Calculations on LiMgSCl (P4/nmm) with time-dependent LDA yield a main peak of electron energy loss by TDDFT of 17.6 eV. Calculations on NaPd3H (Pm-3m, no. 221) with DFT-PBE yield a formation energy of -0.11 eV/atom.